{"compound": "atomic H on Al–Ni-terminated NiAl(110) in the presence of 8.5 preadsorbed H per nm²", "system": "1.64 nm² surface supercell", "method": "rev-vdW-DF2", "minimum adsorbate–surface H–Ni distance [Å]": 1.62, "minimum adsorbate–surface H–Al distance [Å]": 1.80}